DFT results

According to r2SCAN+rVV10, RhLa4AsTe2 (P2/m, #10) has a bulk modulus B of 57.0 GPa.

At the r2SCAN+rVV10 level, Tm2Te3 (Fddd, #70) shows a bulk modulus B of 38.4 GPa.

At the DFT (r2SCAN) level, Ca10P6O24S (P-3, #147) shows a bulk modulus B of 88.4 GPa.

At the DFT (r2SCAN) level, TiZrPb2O6 (Cm, #8) shows a bulk modulus B of 112 GPa. Experimentally, PbZr0.5Ti0.5O3 (alloy) has a bulk modulus of 76 GPa (ceramic, sample possibly porous).

At the DFT (r2SCAN) level, RhRuCr4 (F-43m, #216) shows a bulk modulus B of 253 GPa.

According to DFT (r2SCAN), Tl3Sm5 (I4/mcm, #140) has a bulk modulus B of 50.3 GPa.

According to DFT (r2SCAN), Sr8Ba (I4/mmm, #139) has a bulk modulus B of 11.6 GPa.

At the r2SCAN+rVV10 level, C8H4CuN4NiS4 (P42/mmc) shows a bulk modulus B of 22.4 GPa.

According to DFT (r2SCAN), Cu3NiLa4 (Pmm2, #25) has a bulk modulus B of 48.2 GPa.

At the DFT (r2SCAN) level, Sn2MgScBa (I-4m2, #119) shows a bulk modulus B of 43.6 GPa.

At the DFT (r2SCAN) level, Cu3Ru6Sb8 (P-3m1, #164) shows a bulk modulus B of 141 GPa.

According to DFT (r2SCAN), B-type AlP3O9 (P21/c) has a bulk modulus B of 61.4 GPa.

At the r2SCAN+rVV10 level, Ga4SbAs3 (P-43m, #215) shows a bulk modulus B of 68.9 GPa.

According to DFT (r2SCAN), Ni2La3 (C2/m, #12) has a bulk modulus B of 39.5 GPa.

According to DFT (r2SCAN), Rh2CoGe4 (C2/m, #12) has a bulk modulus B of 124 GPa.

At the r2SCAN+rVV10 level, PtSrBa3 (C2/m, #12) shows a bulk modulus B of 12.0 GPa.

At the DFT (r2SCAN) level, Nb3Ta2O12 (Pbcn, #60) shows a bulk modulus B of 65.9 GPa.

At the DFT (r2SCAN) level, Co6ZrSi6 (P6/mmm, #191) shows a bulk modulus B of 216 GPa.

At the DFT (r2SCAN) level, Cr2GaAgO8 (P-3, #147) shows a bulk modulus B of 47.8 GPa.

According to DFT (r2SCAN), PtRh3Sr2 (R-3m, #166) has a bulk modulus B of 121 GPa.

At the r2SCAN+rVV10 level, C10H10ClNO4 (P2_1/m, #11) shows a bulk modulus B of 14.0 GPa.

At the DFT (r2SCAN) level, Cr2VSi (Ama2, #40) shows a bulk modulus B of 183 GPa.

According to r2SCAN+rVV10, Mo2Sb2O11 (R-3m) has a bulk modulus B of 37.4 GPa.

According to DFT (r2SCAN), Al3Pt12W (P4/mmm, #123) has a bulk modulus B of 251 GPa.